First-principles data

We ran vdW-DF3-opt1 on RbAlBrCl5 (P1, triclinic) (remark: doubtful) and found that its m_e* is 2.61 m0.
When Al4BSb5 (Imm2) is calculated with GGA-PBEsol (remark: doubtful), the m_e* is 0.16 m0.
We ran vdW-DF-C09 on RbAuSe (Cmcm) (remark: doubtful: it relaxed to a cell whose proportions differ from the given one's by over 8%) and found that its m_e* is 0.32 m0.
We ran r²SCAN+rVV10 on Al8AsN7 (F-43m, cubic) and found that its m_e* is 0.29 m0.
We ran GGA-PBEsol on SrInAlTe4 (P4/nbm, tetragonal) and found that its m_e* is 0.20 m0.
We ran PBEsol+D3 on ZnInAsSe (R3m, rhombohedral) (remark: doubtful: the gap is so narrow that the bands may be inverted) and found that its m_e* is 0.03 m0.
We ran GGA-PBEsol on Li2GaF5 (P4/mmm, tetragonal) and found that its m_e* is 0.65 m0.
When BeZn2STeSe (C2, monoclinic) is calculated with WC, the m_e* is 0.15 m0.
We ran GGA-PBEsol on Rb2NaLiSe2 (P-4m2, tetragonal) and found that its m_e* is 0.24 m0.
When Li2InScSe3S (P1, triclinic) is calculated with GGA-PBEsol, the m_e* is 0.76 m0.
When Zn2HfO4 (C2/m, monoclinic) is calculated with r²SCAN, the m_e* is 0.36 m0.
We ran rVV10 on Hf3S3Se2Te (R3) and found that its m_e* is 0.56 m0.
We ran GGA-PBEsol on In2Ga2AlP5 (R3m, rhombohedral) and found that its m_e* is 0.10 m0.
We ran GGA-PBEsol on LaSeO3H (P2_1/m, monoclinic) and found that its m_e* is 2.17 m0.
We ran TM on NaAg2BiBr3Cl3 (P1, triclinic) and found that its m_e* is 1.03 m0.
When BaSrAuSb (F-43m, cubic) is calculated with TM, the m_e* is 0.16 m0.
When Na2LiNbS4 (P-42m, tetragonal) is calculated with GGA-PBEsol, the m_e* is 1.83 m0.
When Ag2Ga2S3Te (C2, monoclinic) is calculated with GGA-PBEsol, the m_e* is 0.10 m0.
We ran GGA-PBEsol on BaMgNF (P4/nmm, tetragonal) and found that its m_e* is 0.50 m0.
When Fr2Se3 (Cmc21) is calculated with rMS-RPBEl, the m_e* is 0.68 m0.
We ran GGA-PBEsol on Ge9Si5 (R3m) and found that its m_e* is 0.25 m0.
When K2In2Si3GeO12 (P1, triclinic) is calculated with r²SCAN+D3(BJ), the m_e* is 0.42 m0.
When TiAs2S6 (R3, rhombohedral) is calculated with rVV10, the m_e* is 1.73 m0.
We ran r²SCAN on LaYNb2O8 (I-4, tetragonal) (remark: doubtful) and found that its m_e* is 3.32 m0.